When the (110) surface plane of Co2ZnSi (P4/mmm) (7.6 Å film) is calculated with LDA, the work function is 5.0 eV. We ran LDA on a neutral missing Al atom in a sheet of AlGeTe3 (40-atom cell) (remark: doubtful) and found that its work function is 5.5 eV. We ran GGA-PBEsol on the (001) surface plane of YNiAl3 (Pnma) (15.8 Å film) and found that its work function is 3.0 eV. When the (100) surface plane of RhNiP (P4/nmm) (6.9 Å film) is calculated with BEEF-vdW, the work function is 5.1 eV. We ran GGA-PBEsol on a film with its surfaces parallel to the (010) planes of Cs4PtO4 (about 13 Å thick (on the ordered crystal's own axes), with Se for the outermost O) and found that its work function is 3.8 eV. We ran GGA-PBEsol on the (100) surface of CaNiSi3 (I4mm) (8.1 Å film) and found that its work function is 4.1 eV. We ran GGA-PBEsol on the (010) surface plane of ScTeSe (Cmcm) (21.7 Å film) and found that its work function is 6.1 eV. When the (10-10) surface plane of Fe2Co2PtNi (P-3m1) (14.0 Å film) is calculated with r²SCAN, the work function is 4.2 eV. We ran HSE12 on the (001) surface plane of CrGe2 (Pnma) (4.1 Å film) (remark: doubtful) and found that its work function is 4.4 eV. When the (110) surface plane of Ag2Cu3 (P4/mmm) (7.9 Å film) is calculated with r2SCAN+SOC, the work function is 4.4 eV. We ran GGA-PBEsol on the (100) surface of RuRhNi2 (I-4m2) (7.2 Å film) and found that its work function is 5.1 eV. When the (010) surface plane of Mg2Ir3Zn3 (Amm2) (5.9 Å film) is calculated with HSE, the work function is 4.7 eV. We ran r²SCAN on the (10-10) surface plane of SrAgIn (P-62m) (13.5 Å film) and found that its work function is 2.6 eV. We ran r²SCAN on the (001) surface of RuRh2 (I4/mmm) (11.3 Å film) and found that its work function is 4.7 eV. When the (110) surface plane of Co2ZnGe (P4/mmm) (10.0 Å film) is calculated with HSE, the work function is 4.7 eV. When the (100) surface of CaPdAlSi2 (I-4m2) (4.1 Å film) is calculated with LDA, the work function is 4.1 eV. We ran HSE on the (110) surface plane of Co3PdNi2 (P4/mmm) (5.3 Å film) (remark: doubtful: the cells may be in different spin or electronic states, so their differences needn't come from the stated change) and found that its work function is 4.2 eV. We ran GGA-PBEsol on a (110) film of MgCu2In (about 11 Å thick, with Zn for the outermost Cu) (remark: doubtful) and found that its work function is 4.2 eV. We ran TM on the (100) surface plane of V-phase Sc2AlSi2 (19.6 Å film) and found that its work function is 3.6 eV. We ran r²SCAN on the (10-10) surface plane of LaIr (P63/mmc) (11.5 Å film) and found that its work function is 2.0 eV. We ran HISS on the (110) surface plane of Sc2Cu2Sn (Cmmm) (15.8 Å film) and found that its work function is 3.3 eV. We ran GGA-PBEsol on the (110) surface plane of LaYNi2Ge4 (Amm2) (4.4 Å film) and found that its work function is 3.8 eV. We ran HSE on a (001) film of Cr2TeO6 (about 9 Å thick, with Se for the outermost O) and found that its work function is 4.7 eV. We ran r2SCAN+SOC on the (10-10) surface plane of ZrCu2Sn (P63/mmc) (3.7 Å film) and found that its work function is 3.7 eV. When the (10-10) surface plane of MgHfAs2 (R-3m) (4.4 Å film) is calculated with LDA, the work function is 4.8 eV. We ran r²SCAN on the (110) surface plane of Co2AgAl3 (P4/mmm) (8.0 Å film) and found that its work function is 4.8 eV. When the (001) surface plane of BaCa2Sn (Cmcm) (4.5 Å film) is calculated with GGA-PBEsol, the work function is 2.4 eV. We ran GGA-PBEsol on the (110) surface plane of NiAu (P4/nmm) (8.0 Å film) and found that its work function is 5.2 eV. We ran vdW-DF2 on the (10-10) surface of Y3Pd2Sn3 (P-62m) (6.5 Å film) and found that its work function is 4.1 eV. When the (001) surface plane of MgZr3 (Pmmn) (11.0 Å film) is calculated with MS-B86bl, the work function is 3.5 eV. When the (001) surface plane of V6W5Mo (Immm) (19.3 Å film) is calculated with BEEF-vdW, the work function is 5.0 eV. We ran HSE on the (110) surface plane of ScHfCu (I4mm) (8.9 Å film) and found that its work function is 3.3 eV.